Simulation summary

wurtzite GaN (P63mc), interstitial Co, charge +1, spin 1, about C3v symmetry, nucleus: Ga with 4 N at 1.86 to 2.06 Å and 1 Co at 2.26 Å, 2.26 Å from the atom with the most spin, mean of 3 alike | r2SCAN on HSE06 geometries (remark: the isotropic part lacks core polarization; in a test radical the isotropic part was over 25% off the all-electron value) | isotropic ⁶⁹Ga hyperfine coupling a: -26.7 MHz | axial ⁶⁹Ga hyperfine coupling b (A∥ = a + 2b): 1.14 MHz
beta-gallium sesquioxide, chromium incorporated on the gallium sublattice (Cr_Ga), charge 0, spin 3/2, on the Ga site with 6 O at a mean 2.00 Å, about Cs symmetry, nucleus: Ga with 6 O at 1.94 to 2.09 Å, 3.04 Å from the atom with the most spin, mean of 2 alike | DD-PBE0 on HSE06 geometries (remark: the isotropic part lacks core polarization) | isotropic ⁶⁹Ga hyperfine coupling a: 22.2 MHz | axial ⁶⁹Ga hyperfine coupling b (A∥ = a + 2b): 0.93 MHz
InGaZnO4 (P2/m), Si on Ga's site next to a vacancy of Zn, Ga and Zn ordered in rows, charge 0, spin 1/2, about C1 symmetry, nucleus: Ga with 4 O at 1.83 to 1.88 Å, 2.45 Å from the atom with the most spin | DD-PBE0 on HSE06 geometries (remark: this charge is never the stable one; the isotropic part lacks core polarization) | isotropic ⁶⁹Ga hyperfine coupling a: -50.9 MHz | axial ⁶⁹Ga hyperfine coupling b (A∥ = a + 2b): 0.94 MHz
gallium monoarsenide (GaAs), nitrogen–vacancy complex (N_As–V_Ga), charge -2, spin 1/2, about C1 symmetry, nucleus: Ga with 4 As at 2.44 to 2.47 Å, 2.44 Å from the atom with the most spin | r2SCAN on HSE06 geometries (remark: the isotropic part lacks core polarization; in a test radical the isotropic part was over 25% off the all-electron value) | isotropic ⁶⁹Ga hyperfine coupling a: -27.4 MHz | axial ⁶⁹Ga hyperfine coupling b (A∥ = a + 2b): 1.90 MHz